Relaxed structures from a DFT study of these cases:
- C on O's site with added H near the interface of amorphous Al2O3 on amorphous InGaZnO4
- C on O's site near the interface of amorphous Al2O3 on amorphous InGaZnO4

They can include metastable forms and reference structures, such as a clean host or a free molecule. Learned potentials proposed many of the starting structures, and made any amorphous part.

A periodic cell (Al52CGa20HIn20O157Zn20, charge +2, net moment 1 μB), relaxed in r2SCAN:
271
Lattice="11 0 0 0 11 0 0 0 25.6374" pbc="T T T"
Ga 8.333 3.699 0.289
O 7.685 9.559 0.258
O 0.306 9.932 0.31
In 2.511 3.792 0.489
Zn 6.888 0.261 0.649
Zn 3.602 0.434 0.73
In 3.564 7.356 0.685
O 9.089 5.251 1.014
O 1.468 7.663 0.979
In 0.028 6.103 1.123
O 5.726 2.996 1.181
Ga 5.6 4.9 1.222
O 3.795 5.282 1.241
In 9.462 9.069 1.188
O 8.998 2.605 1.626
O 3.059 2.096 1.66
Zn 10.896 2.89 1.69
H 6.341 7.996 1.682
O 3.403 9.718 1.686
O 0.392 0.998 1.791
C 5.372 7.511 1.832
Zn 1.558 9.495 1.865
O 5.724 0.238 2.216
O 0.938 4.419 2.168
O 9.77 7.427 2.544
Ga 5.858 1.997 2.654
O 8.924 10.455 2.703
O 6.548 5.2 2.785
Zn 8.499 5.653 2.865
Ga 10.512 0.244 3.2
O 4.945 7.537 3.151
Ga 2.939 1.972 3.469
O 0.533 9.639 3.512
In 4.466 9.964 3.48
Zn 8.884 2.805 3.559
O 1.297 6.704 3.592
O 7.217 1.945 3.874
O 4.686 2.635 3.943
Ga 1.456 4.838 3.927
Ga 10.893 7.856 3.971
Zn 5.203 4.705 4.107
O 3.022 0.322 4.233
O 9.373 4.509 4.248
Zn 3.139 7.022 4.189
O 1.728 2.973 4.359
O 10.116 1.435 4.528
O 3.352 5.13 4.504
In 7.75 10.97 4.485
O 6.189 9.599 4.573
In 6.306 7.589 4.84
O 3.265 8.726 4.997
Zn 1.784 10.016 5.017
O 8.142 6.896 5.177
Ga 5.794 2.36 5.578
Zn 0.159 2.827 5.619
O 6.308 4.158 5.617
O 0.924 4.852 5.81
O 10.854 8.01 5.756
O 9.044 10.096 5.852
In 8.431 4.922 6.039
O 6.826 0.982 6.168
O 5.082 6.726 6.236
In 2.84 3.947 6.312
O 4.182 2.238 6.575
O 1.077 10.631 6.725
Zn 0.445 6.43 6.757
In 8.939 8.199 6.802
In 10.027 0.483 7.036
In 3.918 8.228 7.01
Zn 2.807 0.834 7.053
O 1.513 2.465 7.144
O 9.747 2.617 7.083
O 4.238 10.304 7.348
Zn 5.712 5.28 7.476
O 9.602 6.181 7.458
O 1.9 7.58 7.607
O 7.066 8.713 7.756
In 6.447 10.772 7.789
O 7.512 4.452 7.866
Ga 0.959 9.18 7.884
O 3.996 4.439 7.984
O 8.442 0.36 8.466
O 10.24 8.886 8.484
In 8.057 2.538 8.553
Ga 4.377 2.671 8.552
O 6.044 1.876 8.674
In 0.28 3.064 8.758
O 3.333 1.108 9.086
Zn 8.653 5.495 9.088
O 4.241 8.267 9.125
O 10.939 0.976 9.192
O 5.937 6.047 9.336
Ga 3.914 10.165 9.269
O 1.997 9.689 9.373
Zn 2.292 7.549 9.637
O 9.51 3.793 9.675
In 6.351 8.095 9.655
O 5.719 10.37 9.88
Zn 1.625 0.51 9.975
O 1.679 3.889 10.02
Ga 10.026 7.919 10.094
O 8.351 7.075 10.214
In 9.38 0.211 10.421
O 4.507 3.385 10.399
Ga 4.709 5.244 10.41
O 0.506 6.911 10.382
Zn 6.02 1.345 10.579
O 7.93 1.744 10.664
O 3.198 6.337 10.817
Ga 2.855 2.987 11.203
O 9.757 9.355 11.251
O 2.112 1.369 11.596
In 1.197 5.31 11.621
In 9.155 3.032 11.72
O 3.417 9.344 11.798
Zn 7.503 6.365 11.985
Ga 4.23 7.486 11.99
O 5.92 8.433 11.985
O 5.419 5.896 12.079
O 10.088 0.989 12.336
O 5.172 1.209 12.27
O 10.998 3.608 12.312
Zn 5.045 10.302 12.341
O 8.128 4.654 12.458
O 2.782 4.152 12.604
Ga 0.85 1.246 12.9
Ga 9.792 8.952 13.05
O 8.305 7.785 13.243
Ga 2.276 9.132 13.267
Zn 4.329 4.835 13.442
O 0.525 8.295 13.384
O 3.21 7.371 13.491
O 0.486 5.623 13.608
Ga 5.96 2.002 13.685
O 7.831 2.192 13.735
Ga 6.683 8.453 13.796
O 1.475 10.76 13.818
O 5.872 3.804 14.017
Al 0.007 3.994 14.1
Al 7.71 4.098 14.078
O 6.263 10.212 14.068
O 0.586 2.277 14.381
O 9.48 10.041 14.497
Al 0.603 7 14.606
In 9.346 1.153 14.803
O 9.366 3.837 14.883
O 7.41 5.615 15.051
O 3.037 9.254 15.091
O 5.686 7.626 15.224
O 4.077 5.7 15.316
Al 3.579 7.523 15.297
O 5.33 1.467 15.385
O 10.159 7.294 15.563
Al 1.848 10.462 15.571
O 3.011 3.376 15.749
O 1.919 6.776 15.713
Al 6.197 10.952 15.673
Al 5.769 5.726 15.827
O 0.647 4.255 15.935
Al 2.406 5.041 16.027
Al 8.613 6.532 16.021
Al 9.757 9.037 15.952
Al 1.324 2.512 16.066
O 7.844 0.345 16.228
O 2.167 1 16.274
O 8.131 8.297 16.31
Al 4.553 2.778 16.376
O 0.371 9.72 16.351
O 10.455 1.918 16.591
Al 9.729 3.621 16.696
O 5.676 4.136 16.78
O 5.49 9.783 16.777
Al 6.458 8.241 16.909
O 8.902 5.217 17.205
O 3.892 7.686 17.249
O 8.016 2.884 17.259
O 6.604 6.411 17.373
Al 7.211 4.404 17.633
O 2.644 10.196 17.7
Al 7.867 1.215 17.77
O 2.426 5.219 17.802
Al 4.105 9.345 17.768
O 4.218 1.96 17.901
O 1.499 2.618 18.028
Al 2.569 1.078 18.106
Al 0.907 9.611 18.06
Al 2.653 6.887 18.274
O 10.303 3.604 18.495
O 1.304 7.967 18.539
O 6.427 0.609 18.609
Al 10.825 1.851 18.598
Al 1.146 4.318 18.705
O 6.683 8.527 18.683
O 10.171 9.159 18.652
O 0.785 0.242 18.815
O 9.256 0.911 18.81
O 0.136 5.774 19.098
Al 7.176 6.831 19.139
Al 9.422 5.094 19.237
O 8.914 6.88 19.311
Al 10.649 7.498 19.323
Al 5.046 1.588 19.443
O 7.426 4.802 19.352
O 4.475 9.412 19.555
Al 6.32 10.031 19.689
Al 9.482 10.402 19.684
O 3.232 0.935 19.887
O 3.429 6.743 19.866
O 1.962 4.222 20.349
O 0.425 1.992 20.403
O 5.898 2.897 20.448
O 5.928 6.46 20.363
O 7.952 10.18 20.424
Al 4.774 7.819 20.611
Al 0.985 0.287 20.653
O 5.522 0.424 20.834
Al 6.123 4.717 20.826
O 2.004 9.784 20.86
Al 3.704 10.509 20.897
O 9.658 4.746 20.972
Al 2.933 5.533 21.053
O 10.975 7.567 21.075
O 10.385 10.513 21.176
O 6.078 8.872 21.359
Al 1.327 2.998 21.477
Al 6.57 1.736 21.743
O 4.384 4.726 21.742
Al 10.995 5.793 21.765
Al 1.578 8.211 21.767
O 3.599 8.196 21.949
Al 7.479 9.664 21.999
O 1.749 6.333 22.094
O 8.213 2.409 22.213
Al 8.794 4.228 22.425
O 7.095 4.926 22.422
O 1.1 0.655 22.468
O 2.741 2.522 22.506
O 0.437 3.984 22.603
O 3.841 10.924 22.715
O 7.028 0.175 22.919
Al 4.161 3.432 22.929
Al 10.805 10.522 22.883
O 5.572 2.354 23.105
O 9.778 5.868 23.133
O 8.436 8.832 23.222
Al 2.543 0.941 23.336
O 0.659 8.991 23.262
Al 4.206 8.047 23.566
Al 5.361 10.953 23.615
Al 8.655 1.697 23.807
Al 6.478 5.73 23.917
Al 9.226 7.298 23.88
O 4.97 6.557 24.022
O 10.004 0.544 24.147
O 5.526 9.21 24.081
O 9.299 3.501 24.19
Al 0.091 3.931 24.298
Al 7.119 8.653 24.548
O 7.588 6.961 24.556
O 2.808 8.271 24.597
O 4.067 3.457 24.693
O 2.167 0.544 24.975
Al 5.683 2.57 25.018
Al 1.006 8.488 24.971
O 7.482 1.91 25.141
O 5.159 0.772 25.163
O 6.63 4.494 25.206
O 1.04 5.119 25.169
O 10.275 7.705 25.229
O 0.571 2.581 25.364
Al 0.497 0.761 25.608

A periodic cell (Al52CGa20HIn20O157Zn20, charge +2, net moment 1 μB), relaxed in r2SCAN:
271
Lattice="11 0 0 0 11 0 0 0 25.6374" pbc="T T T"
Ga 8.265 3.781 0.294
O 0.263 9.919 0.257
O 7.524 9.373 0.373
Ga 5.086 4.803 0.528
In 2.292 3.798 0.583
Zn 6.894 0.191 0.653
Zn 3.634 0.461 0.703
O 8.865 5.389 1.031
O 5.89 3.182 1.109
In 10.874 6.121 1.136
O 1.295 7.706 1.127
In 9.422 9.074 1.147
In 3.397 7.425 1.166
O 3.533 5.253 1.479
O 3.096 2.154 1.624
O 8.931 2.691 1.612
O 3.323 9.682 1.559
O 0.364 0.962 1.742
Zn 10.814 2.832 1.721
Zn 1.459 9.672 1.849
O 5.537 0.311 2.079
O 0.749 4.43 2.212
H 5.934 6.337 2.416
Ga 5.748 2.06 2.541
O 9.692 7.49 2.588
O 8.84 10.515 2.612
Zn 8.484 5.827 2.934
O 4.499 7.656 3.013
O 6.412 5.793 3.064
Ga 10.421 0.279 3.167
Ga 2.881 1.988 3.435
In 4.391 9.872 3.39
O 0.459 9.7 3.529
Zn 8.747 2.849 3.551
O 1.201 6.708 3.673
O 7.096 1.916 3.787
O 4.614 2.697 3.868
Ga 1.343 4.845 3.963
Ga 10.848 7.918 3.998
O 2.966 0.294 4.068
Zn 5.011 4.709 4.087
O 9.224 4.558 4.22
O 1.653 2.959 4.331
Zn 3.035 7.078 4.286
O 10.023 1.519 4.432
O 6.178 9.53 4.382
In 7.681 10.96 4.465
O 3.211 5.154 4.585
In 6.154 7.496 4.585
Zn 1.736 10.107 5.022
O 3.158 8.796 5.104
O 8.03 6.98 5.185
Ga 5.741 2.364 5.513
O 6.244 4.165 5.51
Zn 0.087 2.768 5.627
O 0.786 4.801 5.832
O 10.794 8.047 5.793
O 9.001 10.14 5.842
In 8.319 5.012 6.011
O 6.732 0.956 6.119
O 5.061 6.757 6.179
In 2.75 3.943 6.335
O 4.13 2.243 6.53
Zn 0.362 6.426 6.747
In 8.836 8.23 6.782
O 1.032 10.648 6.751
In 3.925 8.251 7.016
Zn 2.772 0.834 7.103
O 1.463 2.443 7.149
O 9.715 2.54 7.113
In 9.982 0.416 7.151
Zn 5.649 5.322 7.44
O 9.51 6.215 7.446
O 4.221 10.334 7.387
O 1.87 7.538 7.604
O 7.439 4.443 7.819
O 7.024 8.766 7.806
Ga 0.927 9.133 7.839
In 6.389 10.808 7.813
O 3.961 4.444 7.963
O 8.373 0.355 8.528
In 8.028 2.551 8.549
Ga 4.35 2.68 8.521
O 10.203 8.914 8.475
O 6.017 1.886 8.657
In 0.235 3.061 8.768
O 3.293 1.138 9.093
Zn 8.565 5.516 9.063
O 4.226 8.27 9.127
O 10.874 0.984 9.261
O 5.919 6.052 9.314
O 1.966 9.681 9.341
Ga 3.877 10.162 9.304
Zn 2.267 7.54 9.62
O 9.456 3.823 9.654
In 6.331 8.104 9.675
O 5.656 10.408 9.945
Zn 1.58 0.483 9.968
O 1.657 3.895 9.996
Ga 10.003 7.946 10.092
O 8.328 7.093 10.217
O 4.5 3.379 10.373
Ga 4.7 5.241 10.402
O 0.481 6.929 10.385
In 9.317 0.226 10.501
Zn 5.967 1.415 10.586
O 7.895 1.778 10.694
O 3.188 6.341 10.804
Ga 2.835 2.978 11.168
O 9.755 9.366 11.288
O 2.075 1.368 11.569
In 1.206 5.327 11.614
In 9.144 3.072 11.714
O 3.423 9.33 11.779
Zn 7.497 6.377 11.989
Ga 4.231 7.478 11.983
O 5.933 8.419 11.979
O 5.413 5.89 12.062
O 5.143 1.223 12.283
O 10.977 3.657 12.288
Zn 5.075 10.305 12.28
O 10.065 1.016 12.434
O 8.105 4.665 12.467
O 2.8 4.154 12.559
Ga 0.865 1.244 12.916
Ga 9.813 8.928 13.092
O 8.316 7.773 13.257
Ga 2.3 9.118 13.261
Zn 4.324 4.83 13.442
O 0.552 8.277 13.394
O 3.232 7.363 13.497
O 0.577 5.614 13.64
Ga 5.943 2.011 13.692
O 7.81 2.197 13.75
Ga 6.697 8.454 13.799
O 1.499 10.751 13.806
O 5.87 3.815 14.031
Al 0.051 3.995 14.087
Al 7.722 4.086 14.087
O 6.274 10.21 14.053
O 0.759 2.356 14.339
O 9.517 10.005 14.55
Al 0.648 6.998 14.634
In 9.318 1.117 14.781
O 9.409 3.819 14.854
O 7.442 5.594 15.069
O 3.083 9.254 15.079
O 5.715 7.62 15.226
O 4.103 5.7 15.321
Al 3.618 7.525 15.307
O 5.335 1.456 15.387
Al 1.895 10.464 15.545
O 10.203 7.281 15.591
O 1.96 6.782 15.749
Al 6.197 10.937 15.664
O 3.044 3.381 15.764
Al 5.796 5.719 15.829
O 0.665 4.247 15.989
Al 2.439 5.041 16.048
Al 8.649 6.521 16.025
Al 9.812 9.023 16.033
Al 1.374 2.499 16.054
O 7.843 0.323 16.219
O 2.219 0.983 16.279
O 8.168 8.278 16.321
O 0.458 9.7 16.337
Al 4.583 2.775 16.38
O 10.502 1.88 16.52
Al 9.798 3.591 16.668
O 5.711 4.128 16.78
O 5.526 9.768 16.791
Al 6.502 8.234 16.918
O 8.061 2.85 17.224
O 8.946 5.185 17.192
O 3.944 7.675 17.273
O 6.641 6.407 17.372
Al 7.266 4.372 17.592
O 2.728 10.19 17.742
Al 7.898 1.19 17.759
O 2.502 5.198 17.825
Al 4.173 9.32 17.823
O 4.262 1.951 17.901
O 1.532 2.586 18.034
Al 0.982 9.604 18.043
Al 2.616 1.059 18.113
Al 2.702 6.874 18.291
O 10.332 3.546 18.487
O 1.356 7.965 18.536
O 10.176 9.119 18.53
O 6.472 0.582 18.628
Al 10.874 1.806 18.62
Al 1.183 4.294 18.678
O 6.737 8.523 18.7
O 0.842 0.21 18.825
O 9.3 0.859 18.774
O 0.162 5.755 18.969
Al 7.212 6.817 19.127
Al 9.469 5.069 19.183
O 7.466 4.762 19.311
O 8.951 6.852 19.307
Al 10.695 7.467 19.261
Al 5.09 1.56 19.433
O 4.548 9.368 19.626
Al 9.49 10.331 19.633
Al 6.379 10.011 19.737
O 3.293 0.94 19.889
O 3.442 6.75 19.908
O 5.945 6.416 20.327
O 0.469 1.934 20.438
O 5.93 2.856 20.441
O 1.968 4.203 20.36
O 7.988 10.176 20.467
Al 0.994 0.208 20.694
Al 6.183 4.659 20.724
Al 4.833 7.787 20.689
O 5.548 0.39 20.845
O 9.756 4.716 20.916
O 2.097 9.734 20.872
Al 3.752 10.528 20.892
O 0.064 7.521 21.006
Al 2.951 5.512 21.062
O 10.451 10.394 21.074
Al 1.333 2.982 21.495
O 6.178 8.788 21.471
Al 6.581 1.68 21.766
O 4.406 4.73 21.787
Al 0.016 5.798 21.765
Al 1.634 8.158 21.766
O 1.768 6.269 22.129
O 3.643 8.06 22.053
Al 7.599 9.619 22.084
O 8.248 2.339 22.225
O 7.224 4.887 22.212
Al 8.894 4.139 22.343
O 1.038 0.487 22.512
O 2.716 2.502 22.615
O 0.394 3.94 22.612
O 3.848 10.88 22.718
O 6.996 0.11 22.943
Al 10.624 10.263 22.851
Al 4.155 3.445 22.974
O 9.05 9.097 22.976
O 5.57 2.389 23.085
O 9.79 5.934 23.091
Al 2.492 0.843 23.325
O 0.751 8.86 23.28
Al 5.36 10.84 23.641
Al 6.729 5.673 23.685
Al 9.313 7.485 23.724
Al 4.103 8.015 23.7
Al 8.721 1.683 23.84
O 5.1 6.484 24.108
O 7.595 7.157 24.127
O 10.04 0.528 24.161
O 9.3 3.496 24.191
O 5.388 9.149 24.217
Al 0.056 3.931 24.302
O 4.171 3.685 24.782
O 6.774 4.321 24.821
O 2.779 8.033 24.793
Al 5.855 2.527 24.916
O 2.166 0.545 24.993
Al 0.988 8.406 25.025
O 5.156 0.812 25.102
Al 6.581 8.226 25.143
O 7.532 1.773 25.154
O 0.928 5.146 25.203
O 10.216 7.692 25.236
O 0.562 2.591 25.373
Al 0.451 0.737 25.515
C 5.397 6.669 25.569

A periodic cell (Al52CGa20HIn20O157Zn20, charge +3), relaxed in r2SCAN:
271
Lattice="11 0 0 0 11 0 0 0 25.6374" pbc="T T T"
Ga 5.14 4.82 0.004
O 7.741 9.568 0.125
Ga 8.337 3.771 0.225
O 0.418 9.992 0.28
In 2.365 3.802 0.425
Zn 3.687 0.409 0.758
O 5.798 3.145 0.939
O 9.063 5.348 0.948
Zn 7.222 0.268 1.009
In 9.547 9.175 1.03
O 3.81 5.359 1.106
In 10.996 6.173 1.079
O 1.341 7.785 1.239
In 3.374 7.394 1.37
C 6.448 7.732 1.397
O 3.092 2.191 1.624
O 8.966 2.698 1.572
Zn 10.854 3 1.629
O 0.358 1.086 1.706
H 5.747 8.528 1.767
O 3.395 9.589 1.819
Zn 1.49 9.745 1.931
O 5.47 0.412 2.09
O 0.885 4.543 2.166
O 6.93 7.075 2.343
O 8.698 10.68 2.42
Ga 5.505 2.219 2.46
O 9.729 7.637 2.498
Zn 8.625 5.982 2.769
Ga 10.291 0.441 3.038
O 4.43 6.937 3.267
Ga 2.684 2.151 3.421
Zn 8.598 2.975 3.45
O 0.324 9.85 3.508
In 4.347 10.211 3.599
O 6.905 2.089 3.704
O 4.416 2.901 3.814
O 1.046 6.75 3.775
Ga 1.108 4.865 4.043
Zn 4.681 4.985 3.998
Ga 10.748 8.043 3.989
O 9.141 4.682 4.094
O 2.832 0.498 4.184
O 1.269 2.944 4.209
O 6.153 9.648 4.348
O 9.709 1.525 4.378
In 7.652 0.195 4.495
Zn 2.829 7.101 4.481
In 6.06 7.599 4.538
O 2.913 5.135 4.749
O 3.116 8.916 5.01
Zn 1.603 10.193 5.008
O 7.939 7.085 5.074
O 6.124 4.422 5.204
Ga 5.633 2.596 5.403
Zn 10.931 2.722 5.646
O 10.679 8.149 5.786
O 0.556 4.796 5.92
In 8.183 5.132 5.88
O 8.848 10.222 5.873
O 6.597 1.158 6.081
O 4.962 6.844 6.157
O 4.076 2.427 6.529
In 2.584 4.069 6.524
Zn 0.193 6.494 6.724
In 8.701 8.301 6.751
O 0.964 10.687 6.756
In 3.868 8.349 6.995
Zn 2.736 0.927 7.061
O 1.381 2.462 7.142
O 9.649 2.48 7.13
In 9.917 0.36 7.254
O 4.156 10.418 7.331
Zn 5.556 5.447 7.422
O 9.314 6.298 7.385
O 1.815 7.574 7.526
O 7.294 4.419 7.632
O 6.888 8.822 7.751
Ga 0.873 9.156 7.821
In 6.32 10.892 7.754
O 3.914 4.551 8.06
O 10.139 8.963 8.441
In 7.945 2.579 8.508
Ga 4.313 2.734 8.53
O 8.273 0.362 8.559
O 5.957 1.913 8.674
In 0.127 3.078 8.776
Zn 8.336 5.56 8.979
O 3.233 1.18 9.061
O 4.168 8.32 9.088
O 10.792 1.003 9.297
O 5.936 6.084 9.296
O 1.921 9.71 9.313
Ga 3.825 10.223 9.277
O 9.323 3.897 9.586
Zn 2.229 7.579 9.592
In 6.274 8.183 9.671
O 5.6 10.439 9.906
Zn 1.521 0.509 9.952
O 1.604 3.891 9.954
Ga 9.947 7.96 10.053
O 8.263 7.141 10.177
Ga 4.656 5.258 10.347
O 0.436 6.941 10.312
O 4.452 3.39 10.378
In 9.237 0.248 10.553
Zn 5.921 1.421 10.603
O 7.846 1.819 10.691
O 3.153 6.365 10.758
Ga 2.776 2.983 11.165
O 9.728 9.372 11.264
O 2.042 1.357 11.561
In 1.163 5.343 11.571
In 9.1 3.121 11.676
O 3.38 9.32 11.784
O 5.379 5.89 12.014
Zn 7.45 6.384 11.957
Ga 4.2 7.475 11.967
O 5.894 8.434 11.964
O 10.955 3.63 12.231
O 5.098 1.216 12.299
Zn 5.009 10.304 12.333
O 10.027 1.015 12.462
O 2.757 4.183 12.531
O 8.074 4.686 12.473
Ga 0.842 1.193 12.922
Ga 9.788 8.906 13.06
O 8.28 7.767 13.227
Ga 2.271 9.087 13.269
Zn 4.292 4.841 13.424
O 0.529 8.244 13.354
O 3.225 7.324 13.49
O 0.521 5.586 13.585
Ga 5.89 2.014 13.712
O 7.753 2.185 13.741
Ga 6.666 8.435 13.798
O 1.462 10.709 13.828
O 5.833 3.825 14.031
Al 0.049 3.954 14.047
Al 7.702 4.061 14.08
O 6.227 10.184 14.071
O 0.803 2.345 14.311
O 9.504 9.995 14.511
Al 0.63 6.956 14.589
In 9.278 1.123 14.766
O 9.406 3.748 14.821
O 7.445 5.543 15.094
O 3.052 9.206 15.08
O 5.72 7.577 15.235
O 4.087 5.664 15.341
Al 3.594 7.478 15.311
O 5.319 1.434 15.41
O 10.183 7.248 15.53
Al 1.863 10.405 15.572
O 1.931 6.735 15.711
Al 6.179 10.911 15.687
O 3.038 3.348 15.809
Al 5.787 5.668 15.833
O 0.649 4.213 15.95
Al 1.379 2.453 16.049
Al 8.655 6.484 16.029
Al 9.799 8.986 15.954
Al 2.399 5.005 16.057
O 7.836 0.301 16.216
O 2.214 0.924 16.292
O 8.182 8.248 16.324
Al 4.573 2.738 16.425
O 0.417 9.639 16.373
O 10.524 1.858 16.515
Al 9.84 3.579 16.649
O 5.718 4.085 16.806
O 5.529 9.721 16.818
Al 6.522 8.194 16.928
O 8.102 2.822 17.222
O 8.995 5.161 17.189
O 3.924 7.623 17.271
O 6.669 6.362 17.384
Al 7.301 4.342 17.578
Al 7.919 1.16 17.763
O 2.393 5.188 17.836
Al 4.176 9.258 17.847
O 2.708 10.094 17.756
O 4.259 1.878 17.932
O 1.548 2.534 18.039
Al 2.606 0.98 18.124
Al 0.95 9.514 18.083
Al 2.717 6.831 18.326
O 10.391 3.557 18.498
O 6.503 0.534 18.643
Al 10.904 1.771 18.618
O 1.308 7.841 18.564
O 6.802 8.474 18.71
O 10.207 9.072 18.679
O 0.859 0.157 18.827
O 9.326 0.849 18.784
Al 1.237 4.204 18.795
Al 7.255 6.766 19.133
O 7.493 4.678 19.313
Al 9.472 4.965 19.301
O 9.005 6.748 19.331
Al 5.105 1.484 19.45
Al 10.7 7.435 19.42
O 0.255 5.628 19.508
O 4.592 9.279 19.646
Al 9.535 10.346 19.688
Al 6.426 9.944 19.752
O 3.28 0.831 19.914
O 3.535 6.694 19.892
O 2.202 4.04 20.339
O 0.529 1.902 20.432
O 6.026 6.356 20.36
O 5.949 2.755 20.484
O 8.023 10.174 20.502
Al 1.08 0.168 20.692
Al 6.195 4.58 20.727
Al 4.898 7.712 20.742
O 5.549 0.293 20.847
O 2.137 9.627 20.887
Al 3.789 10.425 20.916
O 9.635 4.593 21.041
Al 3.041 5.442 21.028
O 10.507 10.431 21.113
O 0 7.552 21.17
Al 1.484 2.878 21.487
O 6.266 8.709 21.487
Al 0.088 5.671 21.639
O 4.496 4.668 21.744
Al 6.584 1.505 21.793
Al 1.674 8.086 21.816
O 1.83 6.23 22.015
O 3.748 7.926 22.148
Al 7.689 9.541 22.101
O 8.262 2.113 22.215
Al 8.756 3.853 22.309
O 7.211 4.761 22.253
O 1.146 0.442 22.527
O 2.873 2.348 22.528
O 0.599 3.929 22.532
O 3.918 10.721 22.752
Al 4.266 3.332 22.861
Al 10.729 10.244 22.866
O 9.181 9.073 22.972
O 6.992 10.968 22.983
O 5.69 2.329 23.122
Al 2.613 0.76 23.342
O 10.153 5.856 23.251
O 0.89 8.856 23.341
Al 6.808 5.738 23.637
Al 9.554 7.451 23.668
Al 5.401 10.585 23.713
Al 4.205 7.737 23.808
Al 8.762 1.587 23.87
O 9.302 3.457 24.081
Al 0.032 4.234 24.139
O 7.783 7.144 24.051
O 10.124 0.506 24.191
O 5.215 6.302 24.233
O 5.463 8.922 24.328
O 4.137 3.565 24.64
Al 5.823 2.259 24.939
O 2.246 0.625 25.032
O 6.885 4.555 24.951
O 2.917 7.973 24.952
O 5.127 0.637 25.088
Al 6.857 8.211 25.118
Al 1.134 8.444 25.077
O 7.566 1.752 25.174
O 1.085 5.244 25.155
O 10.358 7.74 25.234
O 0.55 2.738 25.296
Al 0.516 0.858 25.484
